Computed values

Ge (germanium) (P43212) by DFT (r2SCAN) => rms vibrational amplitude of germanium along a single axis at T = 0 K 0.042 angstrom
B3 F3 Li2 O4 (P212121) by DFT (r2SCAN) => rms vibrational amplitude of lithium along a single axis at T = 0 K 0.087 angstrom, rms vibrational amplitude of boron along a single axis at T = 0 K 0.056 angstrom, rms vibrational amplitude of oxygen along a single axis at T = 0 K 0.060 angstrom, rms vibrational amplitude of fluorine along a single axis at T = 0 K 0.071 angstrom
Cs2NaYSb2 (cesium sodium yttrium antimonide) (Ibam) by r2SCAN+rVV10 => rms vibrational amplitude of cesium along a single axis at T = 0 K 0.053 angstrom, rms vibrational amplitude of sodium along a single axis at T = 0 K 0.075 angstrom, rms vibrational amplitude of yttrium along a single axis at T = 0 K 0.043 angstrom, rms vibrational amplitude of antimony along a single axis at T = 0 K 0.045 angstrom
G-phase Sc6Co16Si7 by DFT (r2SCAN) => rms vibrational amplitude of scandium along a single axis at T = 0 K 0.044 angstrom, rms vibrational amplitude of cobalt along a single axis at T = 0 K 0.038 angstrom, rms vibrational amplitude of silicon along a single axis at T = 0 K 0.046 angstrom
Cl1 Cs1 O3 U1 (P21/m) by DFT (r2SCAN) => rms vibrational amplitude of cesium along a single axis at T = 0 K 0.049 angstrom, rms vibrational amplitude of uranium along a single axis at T = 0 K 0.031 angstrom, rms vibrational amplitude of oxygen along a single axis at T = 0 K 0.068 angstrom, rms vibrational amplitude of chlorine along a single axis at T = 0 K 0.064 angstrom
Ba3Ir2H12 (barium iridium hydride) (P-3m1) by DFT (r2SCAN) => rms vibrational amplitude of barium along a single axis at T = 0 K 0.042 angstrom, rms vibrational amplitude of iridium along a single axis at T = 0 K 0.036 angstrom, rms vibrational amplitude of hydrogen along a single axis at T = 0 K 0.143 angstrom
CuIn5S8 (C2) by DFT (r2SCAN) => rms vibrational amplitude of copper along a single axis at T = 0 K 0.057 angstrom, rms vibrational amplitude of indium along a single axis at T = 0 K 0.043 angstrom, rms vibrational amplitude of sulfur along a single axis at T = 0 K 0.055 angstrom
Hg(OH)F (mercury(II) hydroxide fluoride) (P212121) by DFT (r2SCAN) => rms vibrational amplitude of mercury along a single axis at T = 0 K 0.039 angstrom, rms vibrational amplitude of oxygen along a single axis at T = 0 K 0.064 angstrom, rms vibrational amplitude of hydrogen along a single axis at T = 0 K 0.121 angstrom, rms vibrational amplitude of fluorine along a single axis at T = 0 K 0.074 angstrom